Simulation summary

- PtS in P4$_{2}$/mmc, -1.5% (100) biaxial strain: DFT (PBEsol) strain-induced change in total energy 8.662 meV per atom, half-trace of the in-plane stress tensor (compression negative) -4.897 GPa
- Hf$_{2}$PdN in P6$_{3}$/mmc: PET-MAD-S 1.6 (machine-learned potential) bulk modulus 177 GPa